First-principles data

crystal	symmetry	system	theory	result	measured
Zr2Fe3Ni	P63/mmc, no. 194	(10-13) face	r²SCAN	surface energy 2.28 J/m2	-
Li2Mg2O3	R-3m, no. 166	-	r²SCAN	volume 8.6 Å³/atom	-
germanium selenide (GeSe)	R-3m, no. 166	-	r2SCAN+D4	energy of formation -0.24 eV/atom	GeSe (Pnma): formation enthalpy = -50.3 kJ/mol (298.15 K, fluorine combustion calorimetry)
Zr4Pb3C3	R-3m	-	r²SCAN	volume 19.4 Å³/atom	-
CsLi2NdAs2	P-3m1, no. 164	-	vdW-DF-cx	density 4.73 g/cm³; energy above competing phases 22 meV/atom	-
Ba2XeO6	Fm-3m	-	r²SCAN	bulk modulus 61 GPa	-
Zn15GeS16	I-43m, no. 217	-	HSE06	calculated band gap 2.21 eV	-
silicon disulfide (SiS2)	I-42d, no. 122	-	r²SCAN	energy of formation -0.74 eV/atom	SiS2 (Ibam): formation enthalpy = -250.6 kJ/mol (298 K)